Calculated properties

Hf0.5Zr0.5O2 + 6.25 at.% Mg (cation basis), orthorhombic Pbca, antipolar, with 3.12% of O sites empty to balance the dopant charge, epitaxially strained to the (001) plane of the polar phase at +2% biaxial strain, in its own lowest-energy orientation, single Hf15Zr15Mg2O62 SQS; r2SCAN+rVV10; effective coordination number of Mg 5.6; mean bond length of Mg 2.138 Å; effective coordination number of Hf 6.7; mean bond length of Hf 2.140 Å; effective coordination number of Zr 6.5; mean bond length of Zr 2.149 Å